First-principles data

## CoPt(001) [P4/mmm] with a MgPd(110) [Pm-3m] overlayer, fit 4
r2SCAN+rVV10 results
interfacial work of separation: 3.51 J/m2
shortest film–substrate distance: 2.64 Å
work function of the film minus that of the substrate: -1.10 eV

## P-62m Yb3Si5(10-10) on P-3m1 La2O2S(0001)
r2SCAN+rVV10 results
remark: this method failed a lab check: work of separation
interfacial work of separation: 1.32 J/m2

## C2/m Zn2V2O7(110) on P63/mmc MoSe2(0001)
r2SCAN+rVV10 results
interfacial work of separation: 0.311 J/m2
shortest film–substrate distance: 3.10 Å
interface dipole Δ: 0.381 eV

## SnO2(110) [P42/mnm] with a CdO(100) [Fm-3m] overlayer
r2SCAN+rVV10 results
interfacial work of separation: 1.57 J/m2
shortest film–substrate distance: 2.08 Å
interface dipole Δ: -3.14 eV

## K2O(111) [Fm-3m] with a RbHoO2(0001) [R-3m] overlayer
r2SCAN+rVV10 results
interfacial work of separation: 0.742 J/m2
shortest film–substrate distance: 2.59 Å
interface dipole Δ: -1.37 eV

## WSe2(0001) [P63/mmc] with a Sr4P2O(001) [I4/mmm] overlayer
r2SCAN+rVV10 results
interfacial work of separation: 0.451 J/m2
shortest film–substrate distance: 3.17 Å
interface dipole Δ: -0.770 eV

## BaAl2O4(0001) [P6322] with a Fe2O3(0001) [R-3c] overlayer
r2SCAN+rVV10 results
interfacial work of separation: 2.66 J/m2
shortest film–substrate distance: 2.03 Å
interface dipole Δ: 0.826 eV

## GeSe(001) [Pnma] with a PbSe(110) [Fm-3m] overlayer
r2SCAN+rVV10 results
interfacial work of separation: 0.343 J/m2
shortest film–substrate distance: 2.54 Å
interface dipole Δ: -0.332 eV

## Bi2Te3(0001) [R-3m] with a Na(111) [Im-3m] overlayer
r2SCAN+rVV10 results
remark: this method failed a lab check: work of separation
interfacial work of separation: 0.948 J/m2

## Im-3m Li(111) on R-3m Y2C(0001)
r2SCAN+rVV10 results
interfacial work of separation: 1.25 J/m2
shortest film–substrate distance: 2.98 Å
work function of the film minus that of the substrate: -1.13 eV

## BaAgSb(0001) [P63/mmc] with a CuAl2(110) [I4/mcm] overlayer
r2SCAN+rVV10 results
remark: this method failed a lab check: work of separation
interfacial work of separation: 0.934 J/m2

## Na(110) [Im-3m] with a W(110) [Im-3m] overlayer
r2SCAN+rVV10 results
interfacial work of separation: 1.45 J/m2
shortest film–substrate distance: 2.97 Å
work function of the film minus that of the substrate: 2.05 eV

## CuInS2(103) [I-42d] with a K2Te(111) [Fm-3m] overlayer, fit 2
r2SCAN+rVV10 results
interfacial work of separation: 0.552 J/m2
shortest film–substrate distance: 2.78 Å
interface dipole Δ: -2.22 eV

## I-42m Ag2ZnSnS4(001) on P4mm BaTiO3(100)
r2SCAN+rVV10 results
interfacial work of separation: 0.824 J/m2
shortest film–substrate distance: 2.51 Å
interface dipole Δ: -0.201 eV

## Im-3m Li(110) on P63/mmc MnSb(10-10)
r2SCAN+rVV10 results
interfacial work of separation: 1.87 J/m2
shortest film–substrate distance: 2.75 Å
work function of the film minus that of the substrate: -1.43 eV

## CuGaS2(110) [I-42d] with a HoNiSb(110) [F-43m] overlayer
r2SCAN+rVV10 results
interfacial work of separation: 1.43 J/m2
shortest film–substrate distance: 2.26 Å
interface dipole Δ: -1.31 eV